B2 AlNi (Pm3̄m) (+0.5% equibiaxial strain in (001)) was studied in PBE, where its density ρ equals 5.862 g/cm³, its nearest-neighbor distance averaged over all atoms equals 2.507 Å, its smallest first-neighbour distance of aluminum equals 2.507 Å, its first-shell Al bond distance (max.) equals 2.507 Å and its ε_zz (z normal to the (001) plane) equals -0.756 %. Measurements on unstrained AlNi (Pm-3m) find a density of 5.86 g/cm³. PbHg3S4 (R3m) was studied in PBEsol, where its density ρ equals 7.069 g/cm³, its nearest-neighbor distance averaged over all atoms equals 2.576 Å, its unit-cell edge length a equals 4.196 Å, its lattice constant c equals 43.32 Å and its avg. NN distance at the Hg site (4 neighbors) equals 2.556 Å. Within r2SCAN, Nb₄TaAs₅ (C2/m) is found to have a density ρ of 8.382 g/cm³, a nearest-neighbor distance averaged over all atoms of 2.622 Å, a unit-cell edge length a of 12.00 Å, a unit-cell parameter b of 3.491 Å, a lattice constant c of 9.755 Å and a cell angle beta (conventional cell) of 115.9 °. Within PBE+D3(BJ), HfCl (R3̄m) is found to have a density ρ of 8.298 g/cm³, a nearest-neighbor distance averaged over all atoms of 2.605 Å, a unit-cell edge length a of 3.352 Å, a lattice constant c of 26.41 Å and an avg. NN distance at the Hf site (3 neighbors) of 2.605 Å. When it is measured, a = 3.377, c = 26.65 Å (ZrCl type). Within PBE, Mg₂PbSe₃ (P3̄m1) is found to have a density ρ of 5.721 g/cm³, a nearest-neighbor distance averaged over all atoms of 2.827 Å, a unit-cell edge length a of 4.042 Å, a lattice constant c of 10.11 Å and an avg. NN distance at the Mg site (6 neighbors) of 2.790 Å. Fe₃Ge (Pm3̄m) (-1% [110] uniaxial strain) was studied in PBEsol, where its density ρ equals 8.597 g/cm³, its nearest-neighbor distance averaged over all atoms equals 2.518 Å, its smallest first-neighbour distance of iron equals 2.518 Å, its first-shell Fe bond distance (max.) equals 2.547 Å and its mean strain normal to the load axis equals 0.340 %. Within PBE+D3(BJ), Sb₂S₃ (C2/m) is found to have a density ρ of 4.736 g/cm³, a nearest-neighbor distance averaged over all atoms of 2.514 Å, a unit-cell edge length a of 14.01 Å, a unit-cell parameter b of 3.797 Å, a lattice constant c of 9.002 Å and a cell angle beta (conventional cell) of 95.66 °. In experiments on Sb2S3 (Pnma), the density is 4610 kg/m³. Within r2SCAN, W₂TiTa₂C₅ (C2/m) is found to have a density ρ of 13.03 g/cm³, a nearest-neighbor distance averaged over all atoms of 2.149 Å, a unit-cell edge length a of 10.36 Å, a unit-cell parameter b of 3.108 Å, a lattice constant c of 7.608 Å and a cell angle beta (conventional cell) of 119.3 °. Ga2Al5As7 (C2) (C2 order with 43% unlike pairs) was studied in PBEsol, where its density ρ equals 4.122 g/cm³, its nearest-neighbor distance averaged over all atoms equals 2.460 Å, its unit-cell edge length a equals 12.72 Å, its unit-cell parameter b equals 5.687 Å, its lattice constant c equals 8.989 Å and its cell angle beta (conventional cell) equals 98.12 °. Within LDA, Nb2GeC (P3m1) is found to have a density ρ of 6.878 g/cm³, a nearest-neighbor distance averaged over all atoms of 2.157 Å, a unit-cell edge length a of 3.156 Å, a lattice constant c of 7.571 Å and a mean distance between the Nb site and its first-shell neighbors of 2.001 Å. When Nb2GeC (P63/mmc) is measured, the density is 7.7 g/cm³ (theoretical density from lattice parameters). Within PBE, ZnSn₃S₂Se₂ (I4/mmm) is found to have a density ρ of 5.462 g/cm³, a nearest-neighbor distance averaged over all atoms of 2.774 Å, a unit-cell edge length a of 5.825 Å, a lattice constant c of 11.54 Å and an avg. NN distance at the Sn site (6 neighbors) of 2.943 Å. GeSe (Ibam) was studied in rev-vdW-DF2, where its density ρ equals 5.166 g/cm³, its nearest-neighbor distance averaged over all atoms equals 2.580 Å, its unit-cell edge length a equals 8.748 Å, its unit-cell parameter b equals 11.58 Å, its lattice constant c equals 3.849 Å and its shortest distance between germanium and a neighbouring atom equals 2.580 Å. In the lab, GeSe (Pnma) shows a density of 5.6 g/cm³.